Computed values

Compound & Space group & Functional & Result \\
\hline
FeIr2 & C2/m & r2SCAN meta-GGA & elastic modulus c11 478 GPa; elastic modulus c12 179 GPa; elastic modulus c13 184 GPa; elastic modulus c22 503 GPa; elastic modulus c23 179 GPa; elastic modulus c33 448 GPa \\
cryolithionite (Al2Li3Na3F12) & - & r2SCAN meta-GGA & band-gap shift per unit pressure 104 meV/GPa; calculated derivative of the band gap with respect to ln V -5.48 eV; calculated volume deformation potential of the minimum direct band gap -5.84 eV; bulk modulus −V(∂P/∂V) 52.9 GPa \\
SnAu5Si & P4/mmm & r2SCAN meta-GGA & closest Au–Si contact distance 2.58 Å; closest Au–Au contact distance 2.85 Å; closest Au–Sn contact distance 2.99 Å \\
ScYLa2Te4 & P2/m & r2SCAN+rVV10 & C_abs/V of a small sphere in water (400–700 nm) 20 μm²/μm³; C_abs/V of a small sphere in water (700–1350 nm) 22 μm²/μm³ \\
NaLa2C3O9F & P-6m2 & r2SCAN meta-GGA & effective mass of electrons 4.80 m0 \\
LiMgPdSn-type GaNiCoMn & - & r2SCAN meta-GGA & closest Co–Ga contact distance 2.48 Å; closest Mn–Co contact distance 2.48 Å; closest Mn–Ni contact distance 2.48 Å \\
Al3CaGe & I4mm & r2SCAN meta-GGA & N(E_F) 0.50 per eV per atom \\
BiAu2Pd9 & P4/mmm & r2SCAN meta-GGA & R(450 nm) 58 %; R(550 nm) 62 %; R(633 nm) 65 %; R(650 nm) 66 % \\
Ti13Sr2O22 & C2 & r2SCAN+U & calculated minimum direct band gap 0.96 eV \\
TiP4O12 & Pbcn & r2SCAN shifted to the HSE06 gap & refractive index along the a axis at 589 nm 1.67; refractive index along the b axis at 589 nm 1.63; refractive index for 589 nm light polarised parallel to the c-axis 1.72 \\
TcCe7Br12 & R-3 & r2SCAN+U & ΔH_f -1.90 eV per atom \\
Sn5Fe4ZnCu10S20 & I-42m & r2SCAN meta-GGA & hole effective mass in the ab plane 1.1 m0 \\